DFT results

Task: estimate the DFT (PBEsol) result for a neutral Ca vacancy defect (Vac_Ca) in CaPt₃P [C2/m] (30-atom supercell, elemental reference states).
Answer: formation energy 3.98 eV

Task: estimate the r2SCAN+rVV10 result for neutral antisite Se on the S sublattice (Se_S) (site 2 of 2) in Pb₆S₃Se₂Te [P3̄m1] (36-atom supercell, elemental reference states).
Answer: formation energy 0.12 eV

Task: estimate the SOGGA result for neutral N at an interstitial site (Nᵢ) in YTe₂ [P4/nmm] (supercell size: 24 atoms, chemical potential limit: Y-rich) (remark: doubtful: it includes the strain energy of another functional's geometry).
Answer: formation energy 3.01 eV

Q: What does r2SCAN+SOC give for a neutral La interstitial in La2Pt3Zn4In [P-4m2] (30-atom cell, from the pure elements) (remark: doubtful: it includes the strain energy of another functional's geometry)?
A: The formation energy is 3.17 eV.

Q: What does DFT (LDA) give for neutral O at an interstitial site (Oᵢ) in TlNiGaF₆ [P312] (27-atom supercell, elemental reference states) (remark: doubtful: it includes the strain energy of another functional's geometry)?
A: The formation energy is 1.57 eV.

Q: What does r2SCAN+D3(BJ) give for neutral antisite S on the Se sublattice (S_Se) (site 7 of 7) in Ti₂Sn₂SSe₇ [P3m1] (36-atom supercell, elemental reference states)?
A: The formation energy is -0.27 eV.

Task: estimate the DFT (PBEsol) result for neutral N at an interstitial site (Nᵢ) in Ti₃WMo₂B₄ [Amm2] (30-atom supercell, elemental reference states).
Answer: formation energy -0.33 eV

Task: estimate the MS-PBEl result for neutral antisite Ni on the B sublattice (Ni_B) in dinickel boride (Ni₂B) [Fm3̄m] (supercell size: 24 atoms, chemical potential limit: B-rich).
Answer: formation energy 3.53 eV

Q: What does MS0 give for a neutral S vacancy defect (Vac_S) (site 2 of 2) in titanium disulfide (TiS₂) [I4/m] (supercell size: 36 atoms, chemical potential limit: S-rich) (remark: doubtful: it includes the strain energy of another functional's geometry)?
A: The formation energy is 2.22 eV.

Q: What does SevenNet-l3i5 (machine-learned potential) give for neutral H at an interstitial site (Hᵢ) in Al₃PO₇ [R3m] (33-atom supercell, elemental reference states)?
A: The formation energy is 1.90 eV.

Q: What does mBEEF give for a neutral Cu vacancy defect (Vac_Cu) in Mg₂IrCuO₆ [R3] (40-atom supercell, elemental reference states) (remark: doubtful: it includes the strain energy of another functional's geometry)?
A: The formation energy is 2.71 eV.

Q: What does r2SCAN+rVV10 give for a neutral Be self-interstitial (Beᵢ) in Be₂H₄BNO₃F₂ [R3] (52-atom supercell, elemental reference states) (remark: doubtful: the cells may differ in a second way, such as a distortion that only some of them made, so their differences needn't come from the stated change)?
A: The formation energy is -0.82 eV.

Q: What does hybrid DFT (HSE06) give for neutral O at an interstitial site (Oᵢ) in Nb₄NiP [P4/mcc] (24-atom supercell, elemental reference states) (remark: doubtful: it includes the strain energy of another functional's geometry)?
A: The formation energy is -2.12 eV.

Q: What does DFT (PBEsol) give for a neutral Hf vacancy defect (Vac_Hf) in MgHf₂Ga₉ [P4/mmm] (24-atom supercell, elemental reference states)?
A: The formation energy is 1.41 eV.

Q: What does PET-MAD-S 1.6 (machine-learned potential) give for a neutral Hf vacancy defect (Vac_Hf) in HfPd₅Zn [P4/mmm] (28-atom supercell, elemental reference states)?
A: The formation energy is 5.10 eV.

Q: What does PET-OMat-S (machine-learned potential) give for neutral antisite Ag on the Pd sublattice (Ag_Pd) (site 1 of 4) in FePd₉Ag₂ [P4/mmm] (24-atom supercell, elemental reference states)?
A: The formation energy is 0.35 eV.

Q: What does OFR2 give for a neutral O interstitial in Ba3Sc2ZrO9 [P-3m1] (30-atom cell, from the pure elements) (remark: doubtful: it includes the strain energy of another functional's geometry)?
A: The formation energy is 0.50 eV.

Q: What does DFT (r2SCAN) give for a neutral F vacancy (3-fold site) in K3SiF7 [P4/mbm] (44-atom cell, from the pure elements)?
A: The formation energy is 6.56 eV.

Q: What does DFT (PBEsol) give for a neutral As-on-Nb antisite (site 2 of 2) in Nb4AlC2As [P-6m2] (32-atom cell, from the pure elements)?
A: The formation energy is 4.22 eV.

Task: estimate the r2SCAN+D3(BJ)+SOC result for a neutral Sr vacancy in SrAuZn2Sn [I4mm] (25-atom cell, from the pure elements).
Answer: formation energy 3.73 eV

Task: estimate the optPBE-vdW result for a neutral Sn vacancy defect (Vac_Sn) (9-fold site) in Ti₅Sn₄ [P6₃/mcm] (supercell size: 36 atoms, chemical potential limit: Ti-rich) (remark: doubtful: it includes the strain energy of another functional's geometry).
Answer: formation energy 2.54 eV

Q: What does DFT (PBEsol) give for a neutral Hg vacancy defect (Vac_Hg) in HgGa₂S₂Se₂ [P1] (35-atom supercell, elemental reference states)?
A: The formation energy is 2.22 eV.

Task: estimate the hybrid DFT (HSE06) result for a neutral Cu vacancy defect (Vac_Cu) (site 4 of 4) in SrCu₃ [C2/m] (supercell size: 36 atoms, chemical potential limit: Sr-rich) (remark: doubtful: it includes the strain energy of another functional's geometry).
Answer: formation energy 0.79 eV

Task: estimate the DFT (r2SCAN) result for a neutral Pd-on-Cu antisite (next to 4 Cu and 8 Pt) in Pt2PdCu3 [P4/mmm] (54-atom cell, from the pure elements).
Answer: formation energy 0.39 eV

Task: estimate the PET-MAD-S 1.6 (machine-learned potential) result for a neutral S-on-Se antisite (next to 1 Hg and 3 Zn) in HgZn2SSe2 [P3m1] (24-atom cell, from the pure elements).
Answer: formation energy -0.10 eV

Task: estimate the DFT (PBEsol) result for a neutral As vacancy defect (Vac_As) (site 2 of 4) in Ga₆Al₂As₇Sb [Pmm2] (32-atom supercell, elemental reference states).
Answer: formation energy 3.41 eV

Task: estimate the DFT (PBEsol) result for a neutral Sn vacancy defect (Vac_Sn) (site 2 of 2) in BaSn₂O₃ [Pca2₁] (24-atom supercell, elemental reference states).
Answer: formation energy 2.22 eV

Q: What does optB88-vdW give for a neutral Te vacancy defect (Vac_Te) (site 3 of 5) in Pb₄Sn₃Se₂Te₅ [Cm] (42-atom supercell, elemental reference states) (remark: doubtful: it includes the strain energy of another functional's geometry)?
A: The formation energy is 2.02 eV.

Q: What does SevenNet-0 (machine-learned potential) give for neutral antisite P on the Rh sublattice (P_Rh) (site 2 of 2) in LaRh₂P₂ [P3₂21] (30-atom supercell, elemental reference states)?
A: The formation energy is 1.77 eV.

Task: estimate the PET-OMat-S (machine-learned potential) result for a neutral Ga vacancy (site 1 of 3) in GaAlAs2 [P3m1] (48-atom cell, from the pure elements).
Answer: formation energy 2.99 eV

Task: estimate the r2SCAN+D4 result for neutral antisite I on the Zn sublattice (I_Zn) in ZnSbI [Cmcm] (30-atom supercell, elemental reference states).
Answer: formation energy 1.81 eV

Q: What does r2SCAN+D4 give for a neutral La vacancy defect (Vac_La) (site 1 of 3) in La₇Bi₂SbN₂ [I4/mmm] (24-atom supercell, elemental reference states)?
A: The formation energy is 0.42 eV.